First-principles data

Hf-Zn-In-Pb compound Hf₆Zn₄InPb in I4/mmm, +3% (001) biaxial strain by r²SCAN -> strain perpendicular to the (001) plane -3.809 %
Cr-Fe-Co compound Cr₃FeCo₄ in I4/mmm, -3% (001) biaxial strain by PBEsol (remark: doubtful) -> strain perpendicular to the (001) plane 2.879 %
K-Hg-Bi compound KHg₄Bi₃ in P4/mmm, -3% (001) biaxial strain by r²SCAN -> strain perpendicular to the (001) plane 5.523 %
Mn-Co-Al compound Mn₄CoAl₅ in P4/mmm, +0.5% (001) biaxial strain by r²SCAN -> strain perpendicular to the (001) plane -0.634 %
ScTiPd6 in P4/mmm, +1% biaxial strain in the (001) plane by r²SCAN -> strain perpendicular to the (001) plane -1.289 %
Nb-Al compound Nb₄Al₃ in I4/mmm, +1.5% (001) biaxial strain by r²SCAN -> strain perpendicular to the (001) plane -1.072 %
Fe-Pt-Al compound Fe₃Pt₁₂Al in P4/mmm, +2.25% (001) biaxial strain by PBEsol -> strain perpendicular to the (001) plane -2.733 %
scandium gallium nitride Sc₃Ga₂N₅ in I4̄m2, -2.4% (001) biaxial strain by r²SCAN -> strain perpendicular to the (001) plane 2.805 %
NaNbWO6 in P-421m, +0.5% biaxial strain in the (001) plane by HSE06 -> strain perpendicular to the (001) plane -0.441 %
Ag3Cu4 in I4/mmm, -1% biaxial strain in the (001) plane by r²SCAN -> strain perpendicular to the (001) plane 1.766 %
magnesium bismuth oxide MgBi₂O₆ in P4₂/mnm, -1% (001) biaxial strain by r²SCAN -> strain perpendicular to the (001) plane 0.715 %
Sc-Ru-Zn compound ScRuZn₅ in P4/mmm, -1.2% (001) biaxial strain by r²SCAN -> strain perpendicular to the (001) plane 1.644 %
W-Co-Zn compound WCo₂Zn in P4/mmm, -0.8% (001) biaxial strain by r²SCAN -> strain perpendicular to the (001) plane 1.045 %
Nb-Mn-Ru compound Nb₅Mn₄Ru in P4/mmm, +1% (001) biaxial strain by r²SCAN -> strain perpendicular to the (001) plane -0.624 %
niobium boride Nb₃B₂ in P4/mbm, +1.2% (001) biaxial strain by r²SCAN -> strain perpendicular to the (001) plane -0.654 %
lead tin oxide PbSnO₃ in I4/mcm, -0.75% (001) biaxial strain by HSE06 -> strain perpendicular to the (001) plane 0.644 %
Pd-Ni-Au compound PdNiAu₆ in I4/mmm, -1% (001) biaxial strain by r²SCAN -> strain perpendicular to the (001) plane 1.872 %
MgPb4SSe4 in I4/m, -0.5% biaxial strain in the (001) plane by HSE06 -> strain perpendicular to the (001) plane 0.119 %
Ca2Cu6P5 in I4/mmm, -0.8% biaxial strain in the (001) plane by r²SCAN -> strain perpendicular to the (001) plane 0.695 %
CdSiP₂ in I4̄2d, -1.5% (001) biaxial strain by HSE06 -> strain perpendicular to the (001) plane 1.758 %
Hg₄ZnSeTe₄ in I4̄m2, +1% (001) biaxial strain by r²SCAN -> strain perpendicular to the (001) plane -1.359 %
Co-Pd-Ni-Cu compound CoPd₄Ni₂Cu in P4mm, +1% (001) biaxial strain by PBEsol -> strain perpendicular to the (001) plane -1.433 %
GeSiC in I4̄m2, -1.5% (001) biaxial strain by r²SCAN -> strain perpendicular to the (001) plane 1.430 %
Ti-Co-Ni compound TiCoNi₂ in P4/mmm, -2% (001) biaxial strain by PBEsol -> strain perpendicular to the (001) plane 1.923 %